According to scalar-relativistic r²SCAN, the Ne–Cr pair (neutral atoms, isolated) (lowest state identified, spin-unrestricted SCF) has a ⟨S^2⟩ at 1.5 Å separation of 6.22, a ⟨S^2⟩ at 1.6 Å separation of 12, a ⟨S^2⟩ at 1.8 Å separation of 12, a ⟨S^2⟩ at 2 Å separation of 12, a ⟨S^2⟩ at 2.2 Å separation of 12 and a ⟨S^2⟩ at 2.4 Å separation of 12.

According to scalar-relativistic r²SCAN, the Tc–Cd pair (neutral atoms, isolated) (lowest state identified, spin-unrestricted SCF) has a ⟨S^2⟩ at 0.35 Å separation of 8.76, a ⟨S^2⟩ at 0.4 Å separation of 3.78, a ⟨S^2⟩ at 0.45 Å separation of 3.86, a ⟨S^2⟩ at 0.5 Å separation of 8.82, a ⟨S^2⟩ at 0.6 Å separation of 0.78 and a ⟨S^2⟩ at 0.7 Å separation of 0.77.